First-principles data

InGa2N3 in Cm (-2% uniaxial strain along [010]) was studied in DFT-PBEsol, where its computed band gap equals 0.57 eV. BaFe2N2O8 in P1 was studied in PBE+U, where its ΔHf equals -1.24 eV/atom.